Compound & System & Method & Remark & Result \\
\hline
otherwise H-covered Si(001)-2×1, with its top layer of Ge & reaction B(C2H5)2* → BH(C2H5)* + C2H4(g) (β-hydride elimination; the group's β H atom goes to the B atom that bore the alkyl) at the two atoms of one dimer (Ge-B(C2H5)2 and Ge-H), simulation cell of area 2.36 nm² & r2SCAN+rVV10 & - & ZPE correction to the reaction energy, to the separated products -0.19 eV \\
mono-Cl-terminated Si(100)-(2×1) (one Cl bonded to each dimer atom) & etch step Cl(g) → Cl (on its neighbour Si), with the surface's Si-Si parted (the first reaction of Cl• near the C-Si back bond of (*Si)2CCl2; once the site has reacted with 1 Cl2; C in place of the reacting Si atom), cell area 1.18 nm² & r2SCAN+rVV10 & includes the strain of a crowded layer; the path was followed in a higher electronic state; without the halogen atom's spin-orbit coupling & difference in zero-point vibrational energy between the product and the separated reactants 0.04 eV \\
amorphous InGaZnO$_4$ with 6.9 OH/nm² & reaction O-H* + Ta(NMe2)5 → O-Ta(NMe2)4* + HNMe2 (first ligand exchange), surface supercell of 1.16 nm² & r2SCAN+rVV10 & one patch of a glass that a learned potential made; other bonds change too & zero-point energy correction to the reaction energy from the separated reactants to the separated products 0.03 eV \\
fluorine-terminated m-HfO$_2$($\bar{1}$11) with a F surface density of 18.3 nm⁻² & ligand transfer F* + CCl4 → Cl* + CFCl3, which hands Cl to a top Hf atom (originally bonded to 5 F and 3 O), cell area 1.31 nm² & r2SCAN+rVV10 & other bonds change too; the product has a lower form; the starting site has a lower form; the surface is metastable, as it has a lower form & zero-point energy correction to the reaction energy, from separated reactants to separated products 0.02 eV \\
SnO$_2$ in the amorphous state & reaction Sn-O + HCl → Sn-Cl + H-O of one molecule with one Sn-O bond, attack on Sn bonded to 5 O, cleaving one typical 2.07 Å bond to O that links 3 Sn, at 113° and 128° to that bond & r2SCAN+rVV10 & a learned potential made the glass; other bonds change too; the molecule falls apart with no barrier; the attacked bond doesn't fully break; includes a lasting rearrangement of the glass & zero-point contribution to the energy of reaction (referenced to the isolated molecule and pristine glass) 0.16 eV \\
(2×1)-reconstructed Ge(100) surface with each dimer atom capped by a single Br & etch step (*Ge)GeBr3 + Cl2(g) → *GeCl + GeBr3Cl(g) (Cl2 breaking the last Ge-Ge back bond; once the site has reacted with 2 Br2), in-plane cell area of 1.28 nm² & r2SCAN+rVV10 & includes the strain of a crowded layer; may include the relief of strain in an etched pit & zero-point energy correction to the reaction energy from separated reactants to separated products 0.03 eV \\